Computed values

2H-WSe2 in P63/mmc, no. 194, uniaxial strain ε = -3% along [0001] by PET-OMAD-S+D3(BJ) (machine-learned potential) → elastic strain energy 5.711 meV per atom, longitudinal stress in uniaxial tension (+) or compression (−) -3.500 GPa
Mo4S3SeTe4 in P3m1, no. 156, ε_biax = +1.6% in the (0001) plane, all other strains zero by r²SCAN+rVV10 → elastic strain energy 6.926 meV per atom, mean in-plane stress (negative in compression) 3.039 GPa
wurtzite GaN in P63mc, +2.4% uniaxial strain along [1-100], other dimensions held by Stillinger-Weber (force field) → elastic strain energy 7.153 meV per atom, longitudinal stress in uniaxial tension (+) or compression (−) 8.314 GPa
GeS2 in Fdd2, +1.5% shear strain between [001] and [010] by r2SCAN meta-GGA → elastic strain energy 0.175 meV per atom, τ 0.093 GPa